Ni₂ZrTiO₆ (space group #146) | DSH | net moment 0.40 μB/atom